Simulation summary

An In atom (bonded to 4 O; to 5 O without the defect; 2.59 Å from the defect) at an O vacancy holding two H (charge +2; as one H on metal and a hydroxyl; the missing O was bonded to 2 In, 1 Ga and 1 Zn; nearest metals Zn at 2.0 Å, Ga at 2.1 Å, In at 2.6 Å, In at 2.7 Å and Ga at 3.3 Å) in InGaZnO4 (amorphous, low density, 4.75 g/cm³) was studied in HSE06 on r2SCAN geometries (remark: such values missed their lab check, which had only other elements; a learned potential made the glass), where its ¹¹⁵In quadrupolar coupling constant C_Q equals 418 MHz.